crystal  symmetry  functional  V/N [A^3/atom]
monoclinic SnTaSe4  P2/m  PBE+D3(BJ)  24.2
rhombohedral lanthanum iodide  R-3  r²SCAN+D3(BJ)  48.1
monoclinic Sn3S2Se4  Cm  MACE-MPA-0+D3(BJ) (machine-learned potential)  24.5
Mg4Sn2SiGeN8  P1  DFT-PBEsol  12.5
Li4C2PN3  Amm2  MACE-MPA-0 (machine-learned potential)  13.5
rhombohedral Ni3FeAg2O8  R-3m  DFT-PBEsol  10.4
monoclinic InBi2SbTe6  Cm  PBE+D3(BJ)  32.3
tetragonal ZnCd2S2Se  I-4m2  DFT-PBEsol  23.8